Compound	Symmetry	System	Functional	Remark	EA [eV]
orthorhombic silver metagermanate	P2_12_12_1	(010) surface plane, Ag termination above O and AgGe, from the bulk band edges	r2SCAN	-	5.7
monoclinic Cu1 Ni2 O8 P2	P2_1/c	(011) surface plane, Ni termination above a half-occupied layer of O and O, from the bulk band edges	HSE06	-	3.6
tetragonal As1 In2 P1	P-4m2	(112) surface plane, As1 In2 P1 termination above As1 In2 P1, from the bulk band edges	HSE06	-	4.5
monoclinic Ca4 O9 Ta2	P2_1/c	(10-2) surface plane, CaO termination above 2 O, from the bulk band edges	HSE06	-	0.8
KYW2O8	C2/c	(001) surface, ending in O over O and O, from the bulk band edges	r2SCAN	-	3.7
Cu2ZrF8	I222	(011) surface, ending in F over CuF, from the bulk band edges	HSE06	-	4.6
La4Cu3MoO12	P21/m	(100) surface, ending in 4 O over 2 Cu, from the bulk band edges	r2SCAN	-	4.5
barite-type barium selenate	-	(100) surface plane, O termination above Ba, from the bulk band edges	r2SCAN	-	1.4
tetragonal B1 Ca1 N3 Sr2	P4/mmm	(100) surface plane, a half-occupied layer of Sr2N termination above CaBN2, from the bulk band edges	HSE06	The ionisation energy lies outside the usual range, so it may be wrong	-0.1
monoclinic Ag2 Cd1 S3 Si1 Te1	Cm	(110) surface plane, a half-occupied layer of Te termination above Cd, from the bulk band edges	r2SCAN	-	4.3
orthorhombic Ba2 O5 Ta1	Pnma	(001) surface plane, Ba termination above O, from the bulk band edges	r2SCAN	-	3.2
orthorhombic CoC4N2H4Cl2	Cmmm	(021) surface plane, 2 H termination above C2Cl, from the bulk band edges	HSE06	-	4.1
orthorhombic Mg1 O4 Pt1 Zn1	Imma	(110) surface plane, a half-occupied layer of Zn termination above 2 O, from the bulk band edges	HSE06	-	3.6
tetragonal zinc tetracyanoplatinate	P4_2/mcm	(111) surface plane, a half-occupied layer of Pt termination above ZnCN, from the bulk band edges	HSE06	-	3.0
monoclinic O6 Ti1 V1 Y2	P2_1/c	(001) surface plane, a half-occupied layer of Y2O2 termination above 2 O, TiV, 2 O, Y2O2 and 2 O, from the bulk band edges	r2SCAN+U	-	1.1
tetragonal Cu2 Ge1 Mg1 Se4	I-42m	(101) surface plane, a half-occupied layer of Mg termination above Se, from the bulk band edges	r2SCAN	-	4.7
Sr8Bi4OF2	I4/mmm	(101) surface, ending in Sr over Bi, Sr and F, from the bulk band edges	r2SCAN+rVV10	-	1.6
BaP4Te2	Pnma	(001) surface, ending in P over P and BaTe, from the bulk band edges	r2SCAN+rVV10	-	3.8
M-type lutetium tantalate	-	(110) surface plane, LuO termination above O, from the bulk band edges	r2SCAN	-	1.2
CsFeBP3O11	Pnma	(001) surface, ending in 2 O over O, from the bulk band edges	HSE06	-	4.9
triclinic Ga2 O14 P4 Sr1	P-1	(001) surface plane, a half-occupied layer of SrGa termination above O, from the bulk band edges	HSE06	-	0.1
orthorhombic strontium pyrotantalate	Cmc2_1	(010) surface plane, Sr termination above O, from the bulk band edges	HSE06	-	3.0
MgSn2F6	P21/c	(010) surface, ending in F over F and SnF, from the bulk band edges	HSE06	-	2.3
orthorhombic potassium permanganate	Pnma	(001) surface plane, O termination above O and K, from the bulk band edges	HSE06	-	5.2
orthorhombic bismuth niobate	Pnna	(100) surface plane, 2 O termination above NbO2, from the bulk band edges	r2SCAN	-	3.4
Cr4GeS8	F-43m	(100) surface, ending in 2 S over 2 S and 2 Cr, from the bulk band edges	r2SCAN	-	5.4
triclinic Cu1 Gd2 O14 S2 Te2	P-1	(001) surface plane, Gd termination above O, from the bulk band edges	HSE06	-	3.6
trigonal Ge3 Se1 Te2	P3m1	(10-10) surface plane, GeTe termination above GeTe, from the bulk band edges	HSE06	-	4.0
monoclinic Cr1 Fe1 O6 Y2	P2_1/c	(111) surface plane, O termination above 3 O, from the bulk band edges	HSE06	-	3.6
rhombohedral F6 Ni1 Sr1	R-3m	(01-12) surface plane, F termination above 2 F, from the bulk band edges	r2SCAN+U	-	7.2
chalcopyrite ZnGeSb2	I-42d	(110) surface plane, ZnGeSb2 termination above ZnGeSb2, from the bulk band edges	r2SCAN+rVV10	-	4.4
Y4TiO4Se4	C2/m	(010) surface, ending in Se (out of Y4TiO4Se4) over Y4TiO4Se3 (out of Y4TiO4Se4) and Y4TiO4Se4, from the bulk band edges	HSE06	-	4.8